MACE-MPA-0 (machine-learned potential) gives InGa2Al2As2P3 [Cm] a speed of sound (longitudinal, polycrystalline) of 5.703 km/s, a polycrystalline shear wave velocity of 3.079 km/s and a Debye characteristic temperature from elastic data of 360.4 K. PBEsol predicts that In₂Al₂As₂PSb [Amm2] has a speed of sound (longitudinal, polycrystalline) of 4.673 km/s, a polycrystalline shear wave velocity of 2.560 km/s and a Debye characteristic temperature from elastic data of 286.0 K. PBEsol gives D03 Fe₃Ni a speed of sound (longitudinal, polycrystalline) of 6.111 km/s, a polycrystalline shear wave velocity of 3.115 km/s and a Debye characteristic temperature from elastic data of 465.9 K. r²SCAN predicts that rock-salt SnS [Fm3̄m] has a speed of sound (longitudinal, polycrystalline) of 4.489 km/s, a polycrystalline shear wave velocity of 2.518 km/s and a Debye characteristic temperature from elastic data of 287.4 K. Measurements on SnS (Pnma) find a longitudinal speed of sound of 3715 m/s, or 3.715 km/s (ultrasonic pulse echo) and a transverse speed of sound of 1701 m/s (ultrasonic pulse echo). Measurements on SnS (phase not stated) find a Debye temperature of 270 K (80 K). PBE predicts that rock-salt SrSe [Fm3̄m] has a speed of sound (longitudinal, polycrystalline) of 4.241 km/s, a polycrystalline shear wave velocity of 2.528 km/s and a Debye characteristic temperature from elastic data of 263.4 K. rSCAN predicts that magnesium oxide (MgO) [Fm3̄m] has a speed of sound (longitudinal, polycrystalline) of 9.928 km/s, a polycrystalline shear wave velocity of 6.196 km/s and a Debye characteristic temperature from elastic data of 971.1 K. Experiment gives it a longitudinal speed of sound of 9.709 km/s (rock salt, 293 K, Hill average of single-crystal constants, resonance), a transverse speed of sound of 6.039 km/s (rock salt, 293 K, Hill average of single-crystal constants, resonance) and a Debye temperature of 950 K (from elastic constants, approximate value). MACE-MPA-0 (machine-learned potential) gives In2Ga2PAs2Sb [Pmm2] a speed of sound (longitudinal, polycrystalline) of 4.141 km/s, a polycrystalline shear wave velocity of 2.236 km/s and a Debye characteristic temperature from elastic data of 246.7 K. PET-OMat-S (machine-learned potential) predicts that rock-salt GaAs has a speed of sound (longitudinal, polycrystalline) of 3.733 km/s, a polycrystalline shear wave velocity of 1.783 km/s and a Debye characteristic temperature from elastic data of 221.7 K. In the lab, GaAs (F-43m) shows a longitudinal speed of sound of 5150 m/s, a transverse speed of sound of 3.35 km/s (300 K) and a Debye temperature of 360 K (300 K). LDA gives cubic InP [F4̄3m] a speed of sound (longitudinal, polycrystalline) of 4.898 km/s, a polycrystalline shear wave velocity of 2.648 km/s and a Debye characteristic temperature from elastic data of 301.4 K. Experiment gives it a longitudinal speed of sound of 5.13 km/s (zincblende, 300 K), a transverse speed of sound of 3.103 km/s (zincblende, 300 K, one of two shear modes) and a Debye temperature of 420 K (zincblende, 273 K, calorimetric). PET-OMat-S+D3(BJ) (machine-learned potential) gives aluminum indium gallium nitride (AlIn₂Ga₉N₁₂) [P31m] a speed of sound (longitudinal, polycrystalline) of 7.028 km/s, a polycrystalline shear wave velocity of 4.023 km/s and a Debye characteristic temperature from elastic data of 580.1 K. PBE+D4 predicts that rock-salt CsBr [Fm3̄m] has a speed of sound (longitudinal, polycrystalline) of 2.266 km/s, a polycrystalline shear wave velocity of 1.209 km/s and a Debye characteristic temperature from elastic data of 110.2 K. Experimentally, CsBr (CsCl structure, Pm-3m) has a Debye temperature of 123 K (298 K, from Debye-Waller factors, X-ray/neutron diffraction or Mossbauer). Experimentally, CsBr (CsCl type, Pm-3m) has a longitudinal speed of sound of 2.478 km/s (single crystal, 298 K, Hill average of single-crystal constants, ultrasonic pulse) and a transverse speed of sound of 1.408 km/s (single crystal, 298 K, Hill average of single-crystal constants, ultrasonic pulse). revPBE gives lithium aluminum gallium oxide (Li₃Al₂GaO₆) [C2/m] a speed of sound (longitudinal, polycrystalline) of 7.927 km/s, a polycrystalline shear wave velocity of 4.658 km/s and a Debye characteristic temperature from elastic data of 744.8 K. PBEsol gives Ca₂CdC₃N₆ [C2/m] a speed of sound (longitudinal, polycrystalline) of 5.883 km/s, a polycrystalline shear wave velocity of 2.546 km/s and a Debye characteristic temperature from elastic data of 356.6 K. PBEsol gives intermetallic Fe₃Ru [Pm3̄m] (remark: doubtful) a speed of sound (longitudinal, polycrystalline) of 7.372 km/s, a polycrystalline shear wave velocity of 4.167 km/s and a Debye characteristic temperature from elastic data of 624.2 K. PET-OMat-S+D3(BJ) (machine-learned potential) predicts that Ga₅Sb₃PAs [P1] has a speed of sound (longitudinal, polycrystalline) of 4.436 km/s, a polycrystalline shear wave velocity of 2.557 km/s and a Debye characteristic temperature from elastic data of 286.8 K. SevenNet-0 (machine-learned potential) predicts that rubidium cadmium fluoride (RbCdF₃) [Pm3̄m] has a speed of sound (longitudinal, polycrystalline) of 4.253 km/s, a polycrystalline shear wave velocity of 2.189 km/s and a Debye characteristic temperature from elastic data of 276.9 K. When it is measured, the longitudinal speed of sound is 4.387 km/s (perovskite (cubic), 298 K, Hill average from single-crystal constants, ultrasonic pulse), the transverse speed of sound is 2.274 km/s (cubic perovskite, 298 K, Hill average of single-crystal elastic constants, ultrasonic pulse) and the Debye temperature is 294.5 K (perovskite (cubic), 298 K, from elastic constants, from room-temperature elastic constants, Hill average).